Calculated properties

Within r²SCAN (VASP), Mg_Al at the (111) intrinsic stacking fault in cubic Al (aluminium) in #225 (remark: not checked against measurements) is found to have a ΔE_seg (site adjacent to the fault plane, nearest position, negative = segregation favored) of -0.034 eV.
N_C at the (111) CTB in cubic C (carbon) in #227 (q = 0, impurity together with the carrier it contributes, as at high dopant concentration) was studied in HSE06 on r²SCAN geometries (remark: not checked against measurements), where its ΔE_seg (site adjacent to the fault plane, nearest position, negative = segregation favored) equals -0.059 eV and its minimum segregation energy among sites near the fault, negative if attractive equals -0.119 eV.
Within r²SCAN+rVV10 on rescaled rev-vdW-DF2 geometries, Al substituting for one Ti atom 4.2 Å beneath the Si-terminated (021) surface of C49-TiSi₂ (axes a < c < b) (remark: the same calculation in rev-vdW-DF2 missed its lab check on pure metals; the real surface would probably be partly covered by its own adatoms; reference state: metastable, as a structure with a displaced host atom lies lower) is found to have an E_segr from a like site at 4.5 Å depth to this site (negative if exothermic) of 0.05 eV.
the NiAl(100) slab with one C atom substituted at the Ni site 1.4 Å below its Al-terminated surface (C moves off-site on relaxation) was studied in RPBE on rescaled rev-vdW-DF2 geometries (remark: the same calculation in rev-vdW-DF2 missed its lab check on pure metals; reference state: run without spin, though it may be magnetic), where its E_segr from a like site at 4.3 Å depth to this site (negative if exothermic) equals -2.54 eV.